TaVSe8 in P422 | TPSS | net moment: 0.07 μB/atom
Cu3RhCo2Al6 in Cmmm | vdW-DF2 (remark: doubtful) | net moment: 0.08 μB/atom
CoPd in Pmmn | DFT-LDA | net moment: 1.05 μB/atom; vs measured: CoPd (phase not stated): saturation moment per atom 1.16 μB
bcc Fe (111) in Im-3m, film 5.6 angstroms in thickness | WC | net moment: 2.29 μB/atom
TiCrSb2, (10-10)-cut slab, ≈14 Å thick, Sb → P substitution at the outermost Sb sites | DFT-LDA | net moment: 0.55 μB/atom
Fe4Co in R-3m | DFT (PBE) | net moment: 2.36 μB/atom
CoPtNi (010) in Imm2, film 5.4 angstroms in thickness | vdW-DF-cx | net moment: 1.00 μB/atom
Fe3NiB4 in Pm | DFT (PBEsol) | net moment: 0.28 μB/atom
Cr3CoS4Br4, sheet | HSE03 | net moment: 0.75 μB/atom
Fe3Co2, (0001)-cut slab, approximately 8 Å thick, {111} in cubic notation, with manganese replacing the outermost cobalt | DFT-LDA | net moment: 2.59 μB/atom
WVO4 in Cmmm, (010) surface, 10.3 Å film | DFT (PBE) | net moment: 0.37 μB/atom
SrBaIrO4 in I4mm | SCAN (remark: doubtful) | net moment: 0.11 μB/atom
TiCo (110) in Pm-3m, film 10.4 angstroms in thickness | DFT (PBEsol) (remark: doubtful) | net moment: 0.00 μB/atom
CrNbO4 (110) in I41md, film 9.4 angstroms in thickness | DFT (PBE) | net moment: 0.50 μB/atom
Co2Pt3Ni (100) in C2/m, film 6.5 angstroms in thickness | DFT (PBEsol) | net moment: 0.97 μB/atom
MnPdTe2 in P-3m1, (10-10) surface, 14.3 Å film | DFT-LDA | net moment: 0.86 μB/atom